Computed values

We ran r2SCAN+rVV10 on a Ga atom (bonded to 3 N of the surface) of reacted GaMe3 (split into Ga (on N) and 3 × CH3 (on Si)) on bare β-Si3N4(0001) (coverage 0.67 per nm²) (remark: the surface is metastable, as it has a lower form; other products may be lower) and found that its bond length between adsorbate Ga and surface N is 1.93 angstrom and its z − z(top heavy atom of the adsorbate-free surface) is -0.4 angstrom.

We ran r2SCAN+rVV10 on one HF molecule in amorphous SiO2 with one OH group to six Si (modelled as Si36O75H6) (at one cell's lowest site, centred 2.06 Å from the nearest atom of the undisturbed glass, closest contact H to O 1.59 Å, at rest) (remark: the glass is a bond-switching model) and found that its net molecular charge (Bader) is -0.03 e, its length of the intramolecular bond (r_intra) is 0.970 angstrom, its Δr_max of the host atoms is 0.36 angstrom and its deformation energy of the glass is 0.15 eV.

We ran PBEsol ΔSCF on r2SCAN+rVV10 geometries on an Al atom (in AlClH2N; bonded to N and Cl, and to 2 N of the surface) of the adsorbed product of the step N-AlMeCl* + NH3 → N-AlCl(NH2)* + CH4 (earlier: AlMe2Cl monomer binds at N-H and loses Me as CH4) on AlN(10-10) surface with every topmost Al capped by one NH2 and every topmost N by one H (at a coverage of 1.08/nm²) (remark: its lab check passed, but had no case like this; the product may have lower forms) and found that its XPS chemical shift of Al 2p3/2 from the substrate component is 0.69 eV.

We ran DD-RSH-CAM + a hydrogenic model with r2SCAN's band mass on In_Cd in wurtzite CdS (remark: this method missed its lab check) and found that its (0/1+) CTL above the VBM is 2.78 eV and its donor ionization energy (0/1+) is 0.03 eV. In experiments on CdS (P63mc), the defect level below the conduction band is 27 meV (for In, donor, from fit to carrier concentration versus temperature, temperature-dependent Hall effect) and the defect level below the conduction band is 33.8 meV (for In, donor).

When (dimethylamino)trimethylsilane adsorbed on Cl-passivated Si(100)-2×1 with each dimer atom bonded to one Cl (cell footprint 1.18 nm²) is calculated with HSE06-D3(BJ)//r2SCAN+rVV10 (remark: not checked against measurements), the E_ads of the molecule (negative = bound) is -0.49 eV.

When the bond-breaking step that turns adsorbed PF3 into adsorbed PF2 plus fluorine adatom on Ni/Si-terminated NiSi(111) is calculated with r2SCAN+rVV10//rev-vdW-DF2 (remark: the same calculation in rev-vdW-DF2 missed its lab check), the barrier height from the adsorbed reactant to the transition state is 0.76 eV and the transition-state energy relative to the gas-phase reactant is -0.39 eV.

We ran r2SCAN on an In atom (bonded to 5 O; to 6 O without the defect; 2.46 Å from the defect) at interstitial H (charge +1; as a hydroxyl; nearest metals Zn at 2.4 Å, In at 2.5 Å, Zn at 2.8 Å, Zn at 2.9 Å and Ga at 3.2 Å) in a-InGaZnO4 (low density, 4.75 g/cc) (remark: such values missed their lab check, which had only other elements; a learned potential made the glass; includes a lasting rearrangement of the glass) and found that its quadrupole coupling constant C_Q of ¹¹⁵In is 157 MHz and its asymmetry η_Q of the quadrupole coupling tensor is 0.26.

We ran harmonic transition-state theory on RPBE//rev-vdW-DF2 on Ta(CH3)2Cl2(ads) → Ta(CH3)2Cl(ads) + Cl(ads) on Si-terminated TaSi2(10-12) (remark: the surface itself rearranges) and found that its log10(k_1/s⁻¹), forward step, T = 200 °C is 6.2, its log10(k_1/s⁻¹), forward step, T = 300 °C is 7.3, its log10(k_1/s⁻¹), forward step, T = 400 °C is 8.1 and its log10 of the reverse rate coefficient in s⁻¹ per surface site at 300 °C, for unit coverages of the reacting species is 0.8.

When adsorbed HF on Mo(110) with preadsorbed O at 8.0 atoms/nm² (1.12 nm² of surface per periodic cell) is calculated with rev-vdW-DF2, the d(F_ads–Mo_surf), shortest is 2.40 angstrom and the intra-adsorbate F–H bond length is 1.00 angstrom.

When NH2NH adsorbed on Rh(111) precovered with 1.9 acac per nm² (1.57 nm² cell, acac: acetylacetonate) is calculated with rev-vdW-DF2 (remark: this method missed its lab check on clean surfaces), the E_form using NH3 gas and H2 gas as references is 0.39 eV.

When an O atom (bonded to 1 In and 3 Ga; 2.67 Å from the defect) at an O vacancy holding one H (charge -1; as H on metal; the missing O was bonded to 1 In and 2 Ga; nearest metals Ga at 1.9 Å, In at 2.0 Å, Ga at 2.4 Å, Ga at 3.4 Å and Ga at 3.6 Å) in amorphous In-Ga oxide (In:Ga = 1:5) is calculated with r2SCAN (remark: not checked against measurements; a learned potential made the glass; metals trap two of the electrons, and in HSE06 such forms are almost never as stable as charge +1; without the cell's charged background, about 0.2 eV higher per unit of positive charge; with the core hole its sign may differ), the O 1s BE shift (initial state only) vs. mean O BE of the defect-free film is -0.12 eV and the initial-state oxygen 1s core-electron binding energy minus that of the same atom without the defect is -0.13 eV.

When the gas-phase dissociative electron attachment e⁻ + CuF(vtms) → Cu(vtms) + F⁻ (vtms: vinyltrimethylsilane) is calculated with B2GP-PLYP-D3(BJ)//ωB97X-D3(BJ) (remark: not checked against measurements), the thermodynamic threshold (T = 0 K) is 2.51 eV.

When rocksalt MgO with 1 Mg replaced by Be in a supercell of 16 formula units ((111) film clamped to the lattice of TiN, space group Cm, pseudocubic axes a ≤ b ≤ c, single domain at 0 K and fixed strain) is calculated with r2SCAN+rVV10 with PBEsol's Born charges and ε∞ (remark: this method missed its lab check; r2SCAN+rVV10 misses the rise in permittivity seen in real (Be,Mg)O films), the isotropic average of the static dielectric tensor is 10.1, the static dielectric constant perpendicular to the film is 10.0, the static dielectric tensor component ε_aa is 10.1, the static dielectric constant along b is 10.2 and the static permittivity ε_c is 10.2.

When the reaction O-H* + MoCl5 → O-MoCl4* + HCl at a full inhibitor layer of aniline (bound by aniline + OH* → C6H6N* + H2O; 4.2 per nm²), less one molecule per cell, on a-HfO2 (6.7 OH/nm²) (1.19 nm² periodic slab, gas held at 10 Pa) is calculated with transition-state theory on HSE06-D3(BJ)//r2SCAN+rVV10 (remark: not checked against measurements; one patch of a glass that a learned potential made; other bonds change too; with estimated vibrations), the log10(r_net / s⁻¹) per site at 250 °C, competing reactions neglected is 4.1, the log10(r_net / s⁻¹) per site at 400 °C, competing reactions neglected is 4.1 and the log10(r_net / s⁻¹) per site at 550 °C, competing reactions neglected is 4.0.

When Y-doped monoclinic Hf0.5Zr0.5O2 (P21/c) with Y on 6.25% of cation sites and charge-compensating vacancies on 1.56% of O sites (in-plane cell vectors of the polar phase's (001) plane scaled by +3% biaxial strain, own orientation of lowest energy, one special quasi-random Hf15Zr15Y2O63 cell) is calculated with r2SCAN+rVV10, the calculated density is 7.615 g cm⁻³ and the effective phonon frequency of the polar modes is 336 1/cm.

When a-In-Ga-Zn-O (In:Ga:Zn = 1:2:1) containing an H_i defect (one H–Zn bond (1.69 Å) and one H–Ga bond (1.88 Å), first O neighbour of H at 2.47 Å, defect in the -1 charge state) is calculated with r2SCAN (remark: a learned potential made the glass; this method's wavenumbers just missed their lab check), the highest hydrogen mode frequency, harmonic is 1349 1/cm and the net Bader charge of H is -0.48 e.